{"formula": "WSi2N4", "sg": "R3m", "xc": "evGW0 from r2SCAN", "evGW0 direct band gap [eV]": 3.18}
{"formula": "K3NaP2O6F2", "sg": "P-3m1", "xc": "r2SCAN+rVV10", "remark": "without LO-TO splitting", "highest-frequency Γ mode without LO–TO splitting [1/cm]": 1166}
{"formula": "TaBaN2", "sg": "P4/nmm, tetragonal", "xc": "r²SCAN", "density [g cm⁻³]": 8.34, "ΔE vs. competing phases [meV/atom]": 152, "cohesive energy [eV per atom]": 6.05, "electronic density of states at the Fermi level N(E_F) [per eV per atom]": 0.46}
{"formula": "Al2NiCa", "sg": "Cmcm, orthorhombic", "xc": "r²SCAN", "E_form [eV per atom]": -0.50}